First-principles data

compound  space group  case  functional  remark  result
SnTe3  P4/nmm  (100) surface, 8.8 Å film  MS-PBEl  doubtful: it includes the strain energy of another functional's geometry  surface energy 0.20 J m⁻²
Fe3Co4Si  No. 139  neutral vacancy on the Si sublattice, 32-atom simulation cell  r2SCAN+rVV10  -  electronic DOS in a window of about ±0.4 eV centered on the Fermi energy 0.277 states/eV per atom; DOS spin polarization near EF 14.61 %; net magnetic moment of the simulation cell (spin only) 59.96 Bohr magnetons; highest spin magnetic moment among all atomic sites 3.073 Bohr magnetons
Fe2Pd6Au  Fmmm  (001) surface, 11.7 Å film  EAM (force field)  -  surface energy 1.67 J m⁻²
HfPdCu  P4/nmm  neutral Cu vacancy, 24-atom cell  r2SCAN meta-GGA  -  mean outward NN displacement Δr around the defect 0.006 Å; largest atomic shift in the host crystal 0.255 Å
Ti3Ni3GeSi2  No. 189  -  MACE-MPA-0 (machine-learned potential)  -  arithmetic mean of the Voigt and Reuss shear moduli 71.46 GPa; Hill-averaged Young's modulus 184.9 GPa; c11 216.7 GPa; c12 87.52 GPa; c13 131.7 GPa; c33 218.3 GPa
CaPb2Te3  No. 71  (010) slab, 6.4 Å thick  r2SCAN meta-GGA  -  surface energy 0.20 J m⁻²
Sr4SeTe3  Cmmm  -  DFT (PBEsol)  -  incompressibility 38 GPa
LiGaSi  F-43m  (110) surface, 10.3 Å film  DFT-LDA  -  surface energy 1.20 J m⁻²